| compound | symmetry | case | method | remark | result |
|---|---|---|---|---|---|
| cubic scandium trialuminide | Pm-3m | Sb_Al | LAK + defect scattering theory | not checked against measurements | Δρ_0/c in the dilute limit 2.81 μΩ cm per at.% |
| Mg and Ta co-doped wurtzite GaN (33.3% and 16.7% of cation sites, respectively) | - | 0 GPa, Ga24Mg16Ta8N48 quasirandom supercell, single configuration | r2SCAN+rVV10 | not checked against measurements | lattice parameter a 3.300 Å; cell parameter c 5.190 Å |
| MoI2 adsorbed on Mo/Si-terminated tetragonal MoSi2(110) | - | - | optB88-vdW//rev-vdW-DF2 | the same calculation in rev-vdW-DF2 missed its lab check | formation energy, ΔE_form, using solid Mo, HI gas and H2 gas as references -3.02 eV |
| COOH_ads on iridium (211) | - | - | optB88-vdW//rev-vdW-DF2 | the same calculation in rev-vdW-DF2 missed its lab check | E_form (ref. H2O(g), CH4(g), H2(g)) 0.56 eV |
| SiGe | F-43m | recoiling Ge atom, bonded to 4 Si, 144-atom cell at 0 K, kicked along [0.75 0.4 1], 54° from pointing at a bonded neighbour, on a line that passes 1.3 Å from the Ge atom 3.7 Å ahead | r2SCAN molecular dynamics | not checked against measurements; may depend on the cell's size, as an interstitial ended nearer an image of its vacancy | threshold displacement energy for any permanent damage 23.7 eV; minimum recoil energy to create a vacancy–interstitial pair of either the recoiling atom or another atom 23.7 eV |
| hydrogen interstitial (H_i) in amorphous In-Ga oxide with In:Ga = 1:1 | - | averaged over sites, Fermi level at E_C, chemical potential from ½H2 | DD-PBE0 | a learned potential made the glass; not checked against measurements | E_form, charge state +1 -0.35 eV; formation energy E_form at net charge -1, using only hydride-type structures at net charge -1 0.77 eV |
| amorphous InGaZnO4 | - | O atom (bonded to 2 In, 1 Ga and 1 Zn; 3.10 Å from the defect) at interstitial H (charge -1; as H on metal; nearest metals In at 1.8 Å, In at 2.0 Å, Ga at 3.0 Å, Ga at 3.0 Å and In at 3.1 Å) | r2SCAN meta-GGA | such values missed their lab check; a learned potential made the glass; usually not the lowest form at this charge; includes a lasting rearrangement of the glass | C_Q (e²qQ/h) of ¹⁷O -2.26 MHz; asymmetry parameter η of the electric field gradient tensor 0.62 |
| hR6-calcium disilicide | - | at the r2SCAN equilibrium geometry | HSE06 + Boltzmann transport with a constant relaxation time | the same calculation in r2SCAN missed its lab check on Hall coefficients for a constant mean free path; so anisotropic that a polycrystal's value can lie far from the mean | weak-field ordinary Hall coefficient at 295 K with the magnetic field along the a axis 14.6 ×10⁻¹⁰ m³/C; R_H (ordinary, B → 0, B ∥ c, T = 295 K, negative if electron-like) -10.5 ×10⁻¹⁰ m³/C; direction-averaged ordinary low-field Hall coefficient R_H at 295 K (negative for electrons) 6.27 ×10⁻¹⁰ m³/C |